| formula | case | method | remark | result |
|---|---|---|---|---|
| clean p(2×2)-reconstructed Si(100) surface with asymmetric dimers | band of the C-H stretch of CH2 bonded to C and N (the higher in wavenumber of 2 such; 2 modes per cell) at the reacting site after the step Hf(NEtMe)4 → Hf(NEtMe)3* + NEtMe*, 1.2 nm² surface cell | r2SCAN+rVV10 | the product may have lower forms | lowest harmonic frequency in the band 3004 cm^-1; harmonic wave number of the uppermost mode in the band 3034 cm^-1; ν̃_harm (E ⊥ surface) 3017 cm^-1; harmonic frequency for in-plane polarization 3029 cm^-1 |
| α-cristobalite SiO2(101) surface with 4.9 single silanol groups per nm² | band of the Si-O stretch of OH bonded to Si (mixed with the bend of OH bonded to Si; motion of the slab's own bonds; 3 modes per cell) at the reacting site before the step Hf-O-H* + HfCl4 → Hf-O-HfCl3* + HCl (earlier: HfCl4 binds at O-H and loses Cl as HCl, then H2O replaces the grafted group's Cl with OH, releasing HCl (three times)), 1.6 nm² surface cell | r2SCAN+rVV10 | such values missed their lab check in r2SCAN+rVV10 | lowest harmonic frequency in the band 911 cm^-1; harmonic wave number of the uppermost mode in the band 962 cm^-1 |